## Ge1 Ni3 in I4/mmm, (110) facet, no spin
r2SCAN meta-GGA results
E_surf: 1.98 J/m2

## Ag2 Bi1 Ga1 O12 Te2 Zn2 in I41/acd, (211) facet
r2SCAN meta-GGA results
remark: may be polar
E_surf: 1.06 J/m2

## Bi8 F6 Si1 in P422, (112) facet
r2SCAN meta-GGA results
E_surf: 0.15 J/m2

## Ca2 Mg1 Pd2 in Immm, (112) facet
r2SCAN meta-GGA results
E_surf: 0.83 J/m2